{"compound": "In2Ca4Te5", "space_group": "P-3m1, trigonal", "method": "r2SCAN", "formation energy [eV per atom]": -1.4}